Pt in place of one Si atom 0.6 Å below the Si-terminated hexagonal MoSi2(10-11) surface was studied in rev-vdW-DF2, where its signed vertical distance of Pt above the clean slab's top atoms equals -0.33 Å, its Pt displacement from the ideal lattice site equals 0.26 Å, its shortest d(Pt–Si) equals 2.41 Å, its shortest d(Pt–Mo) equals 2.76 Å, its net Bader charge of Pt equals -0.86 e and its maximum host-atom displacement equals 0.15 Å.
Within HSE06-D3(BJ)//r2SCAN+rVV10, the etch step ClF3(g) → ClF2 (near the surface, with no covalent bond to it) + F (on 1 S), where the ClF2 is held as an anion (ClF3 breaking its Cl-F bond) on monolayer WS2 (1.39 nm² cell) (remark: its k-points omit Γ, so the gap may be too wide) is found to have a calculated initial thin-slab band gap including surface states of 2.49 eV, a highest occupied level of the slab relative to the vacuum level before reaction of -6.18 eV, a slab LUMO energy vs. vacuum before the reaction step of -3.69 eV, a calculated E<sub>gap</sub> (thin slab, incl. surface states, TS) of 1.17 eV and a calculated post-reaction thin-slab bandgap (products adsorbed, surface states included) of 1.75 eV.